Computed values

Formula	Case	Theory	Remark	Result
(2×2)-O/Ru(0001) with 1/4 ML of O at hcp sites	MoO2Cl2 adsorbed on a full inhibitor layer of (dimethylamino)trimethylsilane (bound by SiMe3(NMe2) → SiC3H9* + C2H6N*; 1.1 per nm²), 1.76 nm² cell	optB88-vdW//r²SCAN+rVV10	not checked against measurements; the inhibitors move aside, over an unknown barrier	molecular adsorption energy (negative if bound) -1.35 eV
amorphous Al<sub>2</sub>O<sub>3</sub> with 7.2×10¹⁴ OH/cm²	reaction C10H23OSi* + H2 → C10H24OSi + H* at a full inhibitor layer of (dimethylamino)dimethyl(octyl)silane (bound by SiMe2(nOct)(NMe2) + H* → SiC10H23* + C2H7N; 2.7 per nm²), 1.11 nm² cell, gas at 10 Pa	transition-state theory on rev-vdW-DF2//r²SCAN+rVV10	r2SCAN+rVV10 missed its lab check on layers' densities and losses; crowded by its periodic images; one patch of a glass that a learned potential made; the slab has a lower form	log10 of the reverse rate constant in s⁻¹ at 250 °C 12.3; base-10 logarithm of the reactive sticking coefficient, 250 °C -19.1